According to DFT (r2SCAN), an O vacancy with added H and OH near the interface of SiO2 on Si(001) (model 3) (0.3 Å into the Si from interface 1) (remark: one site in one model; a lower structure may be missing; not checked against measurements) has a binding energy (positive if bound) relative to a free H atom and a free OH radical (charge 0 before and after) of 6.62 eV, a binding energy (positive if bound) relative to a free H atom and a free OH radical (Fermi level at the VBM of Si) of 6.62 eV, a binding energy (positive if bound) relative to a free H atom and a free OH radical (Fermi level at mid-gap of Si) of 6.62 eV and a binding energy (positive if bound) relative to a free H atom and a free OH radical (Fermi level at the CBM of Si) of 6.62 eV.